Computed values

[PBE0-D3(BJ)//ωB97X-D3(BJ)] gaseous Ge(NMe2)⁻, triplet, anion of: (dimethylamido)germanium (remark: the singlet is spin-contaminated, so the true gap may differ much; a ground state's spin is unsure): electronic energy of the singlet state with respect to the triplet state = 0.16 eV
[r²SCAN + T-matrix and Boltzmann transport] cubic diamond (carbon), Cl_C defect, q = -1, S = 2/2, without phonon–carrier scattering, n_def = 1×10²⁰ cm⁻³ (remark: this method missed its lab check on dopants that give free carriers; leaves out scattering by the defect's spin or reorientation): average rate of phonon scattering by defects at 4 THz from bond-stiffness changes alone = 0.47 ns⁻¹, average rate of phonon scattering by defects at 6 THz from bond-stiffness changes alone = 2.7 ns⁻¹, average rate of phonon scattering by defects at 8 THz from bond-stiffness changes alone = 11 ns⁻¹, average rate of phonon scattering by defects at 12 THz from bond-stiffness changes alone = 160 ns⁻¹, average rate of phonon scattering by defects at 16 THz from bond-stiffness changes alone = 190 ns⁻¹, average rate of phonon scattering by defects at 24 THz from bond-stiffness changes alone = 150 ns⁻¹
[transition-state theory on ωB97M-V//r²SCAN+rVV10] α-cristobalite SiO2(101) with 4.9 Cl per nm², reaction SiMe3(NMe2) → SiMe3* + NMe2* (opening one of the surface's Si-O bonds; SiMe3(NMe2) = (dimethylamino)trimethylsilane), 1.63 nm² cell, gas at 10 Pa (remark: r2SCAN+rVV10 missed its lab check on sticking probabilities; with estimated vibrations): log10 of the rate constant from the adsorbed state in s⁻¹ at 250 °C = -15.8
[PBEsol ΔSCF on r²SCAN+rVV10 geometries] a-InGaZnO₄ (6.9 OH/nm²), Si atom (bonded to 4 O, and to O of the surface) of intact adsorbed Si(OEt)4, adsorbed at an areal density of 0.86/nm² (remark: not checked against measurements; one small patch, and a learned potential made the glass; the surface is metastable, as it has a lower form; partly dissociated, with a bond stretched by over 18%; a bond of the surface opens): core-level Si 2p3/2 binding-energy shift (relative to Si bonded to 4 O in gaseous Si(OEt)4) = -0.73 eV
[DFT (PBEsol)] clean 2×1-reconstructed Si(001) surface, band of the C-Si stretch of SiH bonded to C and two Cl (mixed with the skeletal bend at C bonded to four Si; one mode per cell) at the reacting site after the step SiH2Cl2(g) → SiHCl2* + H* (at the two atoms of one dimer (bare Si and bare C)), A_cell = 2.4 nm² (remark: the product may have lower forms): harmonic normal-mode frequency = 800 1/cm
[LAK + Boltzmann transport with a constant mean free path] pyrite-type osmium dioxide, at the r2SCAN equilibrium geometry (remark: the same calculation in r2SCAN missed its lab check): Hall carrier density at 295 K from the absolute value of the average Hall coefficient = 1.06 ×10²² cm⁻³, Hall mobility per nm of mean free path at 295 K = 3.93 cm² V⁻¹ s⁻¹
[one-shot HSE06 on r²SCAN+rVV10 orbitals and geometries] m-HfO₂ (001) slab in vacuum (P21/c, 8 cation layers), after adsorption of 2 H₂O per 26 Å² on each of the two surfaces (remark: this method missed its lab check; sensitive to the arrangement of H; the k-mesh can miss a band edge): bulk-referenced ionization potential (average of the two surfaces) = 7.03 eV
[HSE06 hybrid DFT] interstitial O in amorphous In-Ga-Zn oxide (In:Ga:Zn = 1:3:6), at a site where it rests at charge 0 as a peroxide ion, with O bonded to Ga at 1.93 Å, Ga at 1.95 Å, and O bonded to Zn at 1.97 Å, Zn at 2.05 Å, Fermi level at the conduction band minimum, against ½O2 (remark: a learned potential made the glass; not checked against measurements, and a related check on crystals missed; one site in one model): formation energy in charge state 0 = 0.96 eV, formation energy in charge state -2 = -1.46 eV
[PBE0-D3(BJ)//ωB97X-D3(BJ)] gas-phase dissociative electron attachment e⁻ + TiCp2Me → TiCpMe⁻ + Cp (remark: not checked against measurements; a ground state's spin is unsure): thermodynamic threshold (T = 0 K) = 3.55 eV
[harmonic transition-state theory on optB88-vdW//rev-vdW-DF2] *MoO₂Br₂ → *MoOBr₂ + *O on NH*-precovered Mo(110), 10.7 NH* nm⁻², lateral cell area: 1.12 nm² (remark: the same calculation in rev-vdW-DF2 missed its lab check on clean surfaces' barriers; the layer rearranges into a higher form than its reference, and a lower one may exist; no saddle, and the path may rise further; may be too fast, as any rise to the separated fragments isn't counted): log10 k_f(200 °C) in s⁻¹ = 6.1, log10 k_f(300 °C) in s⁻¹ = 7.3, log10 k_f(400 °C) in s⁻¹ = 8.0, common logarithm of the reaction probability per surface collision from the gas phase at 300 °C, layer blocking not included = 0.0
[ωB97X-D3(BJ)] gaseous Sb(NH2)2⁻, singlet, anion of: diamidoantimony: zero-point energy = 1.365 eV, lowest harmonic vibrational frequency = 182 1/cm, highest harmonic vibrational frequency = 3613 1/cm
[r²SCAN ΔSCF on r²SCAN+rVV10 geometries] clean β-Si₃N₄(0001) surface, C atom (bonded to H and 2 C, and to N of the surface; C-C 1.46 to 1.57 Å, C-surface N 1.54 Å) of intact adsorbed aniline, adsorbed at an areal density of 0.67/nm² (remark: its lab check passed, but had no case like this; the surface is metastable, as it has a lower form): C 1s binding energy (referenced to the vacuum level of the adsorbate-free surface, calibrated to one measured line) = 292.09 eV
[r²SCAN-D4/SMD//B3LYP-D4 with no outer waters and a literature proton hydration energy] ionization of the monoanion [TeO(HO₂)(OH)₄]⁻ to the dianion [TeO₂(HO₂)(OH)₃]²⁻ and H⁺ in aqueous media, ligand, in any protonation state: peroxide (remark: the same calculation in ωB97M-V/SMD missed its lab check; the method's mean absolute error on like measurements is 4.0 log units): negative base-10 logarithm of the acid dissociation constant at 25 °C = 12.5
[B2GP-PLYP-D3(BJ)//ωB97X-D3(BJ)] gaseous BF(NH2)2, name: diaminofluoroborane (remark: not checked against measurements): adiabatic ionisation potential (AIP) = 9.64 eV
[r²SCAN+rVV10] non-crystalline GeO₂, reaction Ge-O + H2 → Ge-H + H-O of one molecule with one Ge-O bond, after reaction at a typical 1.74 Å bond between the Ge under attack (4 O neighbors) and the leaving O (2 Ge neighbors, bond angle 126°) (remark: a learned potential made the glass; reducing the cations instead may be far more favourable): d(Ge–O) between the attacked and leaving atoms = 2.65 Å, Ge–H distance (attacked atom to the molecule's attacking atom) = 1.50 Å, d(H_attacking–H_transferred) = 3.31 Å, r(leaving O···transferred H) = 0.98 Å
[r²SCAN+rVV10 on rescaled rev-vdW-DF2 geometries] I-doped Ru(10-10) (one substitutional dopant, site 0.7 Å below the surface), off-site relaxation of I (remark: the same calculation in rev-vdW-DF2 missed its lab check on pure metals): substitution energy ΔE_sub (I source: HI gas minus 0.5 H₂, Ru sink: solid Ru) = -1.63 eV, ΔE_seg (this site minus the equivalent site at 4.6 Å depth) = -5.59 eV
[DFT (PBEsol)] layered hexagonal (held flat) Al0.67Sc0.33N with La on 4.17% of the cation sites, stress-free, one quasi-random Al30Sc16La2N48 cell (remark: not checked against measurements): a lattice parameter = 3.470 Å, unit-cell edge c = 4.356 Å
[DD-r²SCAN] GaN (gallium nitride), O_N defect, most stable configuration of each charge state (remark: not checked against measurements): lowest principal elastic dipole moment at charge +1 and E_F = E_v (positive sign: defect expands the lattice) = -1.5 eV, intermediate principal value of the elastic dipole tensor (positive = expansive) for charge state +1, Fermi level at the VBM = 1.8 eV, P_1 in the +1 charge state for E_F = E_v (elastic dipole principal values ordered P_1 ≥ P_2 ≥ P_3, positive for dilatation of the crystal) = 1.8 eV
[r²SCAN-D4//ωB97X-D3(BJ)] gaseous TaH4, name: tantalum tetrahydride (remark: not checked against measurements): vertical ionization energy = 7.90 eV, adiabatic ionisation potential (AIP) = 7.88 eV, electron affinity at the fixed neutral geometry = 1.25 eV, electron affinity E(optimized neutral) − E(optimized anion) = 1.37 eV, vertical photodetachment energy of the anion = 1.50 eV
[ωB97M-V/SMD//B3LYP-D4 with 12 explicit outer waters] reaction [Al(HSO₄)(H₂O)₅]²⁺ ⇌ [Al(SO₄)(H₂O)₅]⁺ + H⁺ in aqueous solution, ligand, in any protonation state: sulfate (remark: this method missed its lab check; the method's mean absolute error on like measurements is 1.6 log units; a species often fell apart among outer waters): negative base-10 logarithm of the acid dissociation constant at 25 °C = -3.4, standard reaction Gibbs energy at 25 °C = -19.2 kJ mol⁻¹
[scalar-relativistic LDA] isolated neutral H–In diatomic system, lowest electronic state found, classical scattering, repulsive part of the potential, vs. center-of-mass energy (remark: not checked against measurements): cross section for momentum transfer at an energy of 100 eV = 1.11 Å², cross section for momentum transfer at an energy of 300 eV = 0.531 Å², cross section for momentum transfer at an energy of 1000 eV = 0.196 Å², cross section for momentum transfer at an energy of 3000 eV = 0.0627 Å²
[r2SCAN meta-GGA] Os in P63/mmc, free-standing 4.1 nm thick (0001) film, 19 atomic layers, 300 K, current along [11-20], by projection on atomic spheres (remark: a lower magnetic state may have been missed): G_layer/G_total (ballistic, layer 7 from the top) = 5.1 %, G_layer/G_total (ballistic, layer 8 from the top) = 5.1 %, G_layer/G_total (ballistic, layer 9 from the top) = 5.1 %, G_layer/G_total (ballistic, layer 10 from the top) = 5.1 %
[HSE06 on r²SCAN+rVV10 geometries] the 180° domain wall on (10-10) in wurtzite CuBr, the zigzag inversion boundary IDB* (remark: not checked against measurements; a lower form on the path isn't counted): wall energy = 183.1 mJ/m², domain-wall migration barrier per unit area = 86.2 mJ/m²
[r²SCAN+rVV10] near-interface Ga dangling bond with three N back-bonds at SiO₂ on both polar faces of GaN, 0.7 Å into the GaN from interface 1, the Ga face, (0001), of GaN against SiO2, total charge 0, reaction: among the atoms of Ga• + HF, a step that breaks N-Ga, Ga-F and O-H and forms Ga-H, Ga-F and Ga-O (remark: one path at one site in one model; not checked against measurements): energy change from the isolated neutral dangling bond and gaseous HF to the initial state = -1.50 eV, FS energy referenced to the separated reactants, neutral dangling bond and gas-phase HF = -0.31 eV, energy of the separated products relative to the separated reactants = 0.50 eV
[r²SCAN+rVV10] trimethyl(pyrrolidino)silane adsorbed on hydroxylated monoclinic ZrO2(-111), with 4.5 bridging OH per nm², 0.75 intact molecules per nm² (remark: not checked against measurements): adsorption energy (negative if bound) = -1.03 eV
[TASK on r²SCAN geometries] GaN (hexagonal, P63mc) with 6.25% Se occupancy on the N site (2.7×10²¹ cm⁻³), neutral dopants in a periodic supercell, undoped r2SCAN lattice parameters, without SOC (remark: not checked against measurements; its carriers are neither clearly free nor bound; the conduction band edge is ill-defined): ΔE of the lowest split CBM level (doped minus undoped) = -0.641 eV, unfolded spectral weight of the lowest component of the split conduction band minimum = 59 %, doping-induced shift of the second-lowest level of the split conduction band edge = 0.969 eV, spectral weight of the second-lowest sublevel of the split CBM = 32 %
[optB88-vdW//rev-vdW-DF2] elementary step Mo(NH₂)Br* + H* → Mo(NH₂)* + HBr* on β-Mo₂N(001) with mixed Mo/N termination (remark: the same calculation in rev-vdW-DF2 missed its lab check; the program warned about an electronic state; the saddle is only one stage's, and another may be higher; DFT didn't follow the whole path; the top lies below the separated reactants or products): activation energy relative to the separately adsorbed reactants = 2.63 eV
[r²SCAN on r²SCAN+rVV10 geometries] (001) slab in vacuum with 6 cation layers cleaved from bulk θ-Al₂O₃ (space group C2/m), 2×1 slab supercell, top and bottom each binding 3 HF per 34 Å² cell, (hkl) in the 11.8 × 2.9 × 5.6 Å setting (remark: not checked against measurements): E_surf (mean of both faces, relative to the crystal and free HF at 0 K) = -1.1 J/m^2, energy relative to bulk corundum (α phase, R-3c) and isolated HF at 0 K = -141.1 meV per cation, energy of the crystal that it was cut from relative to the bulk α (corundum, R-3c) phase = 54.6 meV per cation, mean HF uptake energy per molecule, relative to the adsorbate-free film (negative if downhill) = -2.564 eV
[rev-vdW-DF2] reaction CH3NH* → CH3* + NH* on Si/Ti-terminated C54-TiSi2(131) (axes a < b < c) (remark: this method missed its lab check): forward activation barrier from the adsorbed reactant = 1.22 eV
[r2SCAN meta-GGA] O-vacancy defect close to the Al₂O₃-on-In₀.₅Ga₀.₅As(001) interface (In₀.₅Ga₀.₅As termination: As), 1.0 Å into the amorphous Al2O3 from interface 1, the upper As-terminated (001) face of In0.5Ga0.5As against Al2O3, at a site bonded to 3 Al, Fermi level at the VBM of In0.5Ga0.5As, against O2 molecules (remark: one site in one model; includes a wider rearrangement of the stack; not converged with the cell's size; not checked against measurements): defect formation energy in charge state 0 = 4.99 eV
[ωB97M-V//PBE0-D3(BJ)] the gas-phase reaction TiCp(NMe2)3 + NH3 → Ti(NH2)(NMe2)3 + CpH (remark: not checked against measurements): heat of reaction at 298 K (ΔH, negative if exothermic) = 64.1 kJ mol⁻¹, ΔG (298 K, 1 bar) = 47 kJ mol⁻¹, ΔG (500 K, 1 bar) = 35 kJ mol⁻¹, ΔG (700 K, 1 bar) = 24 kJ mol⁻¹
[r²SCAN+rVV10] hexafluoroacetylacetone (enol) adsorbed on 4H-SiC(0001), with one OH on each top Si atom, coverage 1.02 per nm², intact (remark: an idealized termination): Q_Bader(adsorbate), net = -0.01 e, vacuum-level change caused by the adsorbate = 0.04 eV